* TaVPt6 (Pmm2): r²SCAN density of states within about 0.4 eV of the Fermi energy 0.678 states/eV per atom, excess enthalpy over a mechanical mixture of Pmmn VPt₃ and Pmmn TaPt₃ 4.755 meV/atom
* Ta3RuSe8 (Cm), neutral Ta vacancy (site 1 of 2), 24-atom cell: HSE06 density of states within about 0.4 eV of the Fermi energy 0.409 states/eV per atom
* tetragonal Ni₃Fe₃Mn₂ (P4mm), Co substitutional on Ni (next to 4 Fe, 4 Mn and 4 Ni), 1 in 12: GGA-PBEsol (remark: doubtful) density of states within about 0.4 eV of the Fermi energy 1.088 states/eV per atom, spin polarisation near the Fermi level 31.38 %, net spin magnetic moment per cell 5.536 Bohr magnetons, largest atomic spin magnetic moment 2.709 Bohr magnetons
* Mg14YSc (P4/mmm): LDA (VWN)+SOC density of states within about 0.4 eV of the Fermi energy 0.531 states/eV per atom